First-principles data

[r2SCAN+rVV10] NbNiAl2 (space group P4/mmm), (110) surface, 6.0 Å film: work function = 4.58 eV
[LDA] (010) orthorhombic Ga₅NiSc₆ surface (space group Cmmm, #65), 20.8 Å slab: density of states within about 0.2 eV of the Fermi level = 0.744 states/eV per atom